Relaxed structures from a DFT study of a free-standing 0.75 nm thick (101) film of CuAl2 (I4/mcm); 12 atomic layers, both faces Al-terminated and cut 0.34 Å above the next Cu layer, with 4.3 N atoms/nm² adsorbed in an ordered layer on the top face

They can include metastable forms, forms that only their symmetry keeps from distorting, and reference structures, such as a clean host or a free molecule. Many lattices were held, and may come from another functional.

A film (8 Al, 4 Cu and 1 N atoms), relaxed in PBEsol:
13
Lattice="4.8699 0 0 1.1798 4.7248 0 0 0 21.3" pbc="T T F"
Al 1.942 3.652 7.662
Cu 4.338 3.208 7.867
Al 3.152 0.992 8.187
Al 0.77 1.61 9.358
Cu 5.572 4.16 9.812
Al 3.13 3.478 10.182
Al 3.109 1.047 11.207
Cu 0.695 0.379 11.727
Al 5.458 2.922 11.942
Al 3.213 3.657 13.418
Cu 1.765 1.379 13.591
Al 4.26 0.856 13.84
N 3.202 2.195 14.49

A film (8 Al, 4 Cu and 1 N atoms), relaxed in PBEsol:
13
Lattice="4.8699 0 0 1.1798 4.7248 0 0 0 21.3" pbc="T T F"
Al 1.786 3.631 7.624
Cu 4.178 3.238 7.838
Al 3.007 1.017 8.187
Al 0.603 1.661 9.344
Cu 5.427 4.193 9.767
Al 2.987 3.593 10.141
Al 2.981 1.132 11.176
Cu 0.547 0.512 11.609
Al 5.256 3.033 11.983
Al 2.937 3.527 13.285
Cu 1.764 1.448 13.52
Al 4.048 0.98 13.715
N 1.815 4.72 14.091

A film (8 Al, 4 Cu and 1 N atoms), relaxed in PBEsol:
13
Lattice="4.8699 0 0 1.1798 4.7248 0 0 0 21.3" pbc="T T F"
Al 1.81 3.543 7.461
Cu 4.239 3.269 7.748
Al 3.078 1.046 8.105
Al 0.676 1.664 9.223
Cu 5.517 4.231 9.668
Al 3.087 3.544 9.991
Al 3.155 1.111 11.209
Cu 0.743 0.451 11.536
Al 5.528 2.946 11.709
Cu 1.979 1.307 13.521
N 5.539 2.964 13.598
Al 4.312 1.585 13.764
Al 2.247 3.845 13.91

A film (8 Al, 4 Cu and 1 N atoms), relaxed in r2SCAN:
13
Lattice="4.8699 0 0 1.1798 4.7248 0 0 0 21.3" pbc="T T F"
Al 1.802 3.439 7.456
Cu 4.238 3.274 7.733
Al 3.075 1.055 8.157
Al 0.662 1.67 9.234
Cu 5.525 4.234 9.656
Al 3.091 3.553 9.966
Al 3.17 1.111 11.205
Cu 0.76 0.449 11.528
Al 5.576 2.937 11.692
Cu 1.98 1.307 13.534
N 5.535 2.974 13.565
Al 4.306 1.625 13.757
Al 2.19 3.878 13.961

A film (8 Al, 4 Cu and 1 N atoms), relaxed in PBEsol:
13
Lattice="4.8699 0 0 1.1798 4.7248 0 0 0 21.3" pbc="T T F"
Al 1.649 3.672 7.502
Cu 4.072 3.431 7.791
Al 2.901 1.205 8.162
Al 0.519 1.864 9.288
Cu 5.37 4.369 9.716
Al 2.912 3.714 10.016
Al 3.057 1.275 11.222
Cu 0.619 0.672 11.503
Al 5.385 3.038 11.963
Al 3.079 3.839 12.981
Cu 1.978 1.488 13.578
N 1.407 3.366 13.664
Al 4.289 0.358 13.782

A film (8 Al, 4 Cu and 1 N atoms), relaxed in r2SCAN:
13
Lattice="4.8699 0 0 1.1798 4.7248 0 0 0 21.3" pbc="T T F"
Al 1.631 3.579 7.507
Cu 4.059 3.445 7.787
Al 2.889 1.218 8.209
Al 0.495 1.892 9.322
Cu 5.368 4.388 9.708
Al 2.904 3.738 10.002
Al 3.065 1.285 11.22
Cu 0.624 0.692 11.504
Al 5.401 3.046 11.964
Al 3.079 3.851 12.939
Cu 2.014 1.482 13.585
N 1.435 3.363 13.651
Al 4.275 0.312 13.771
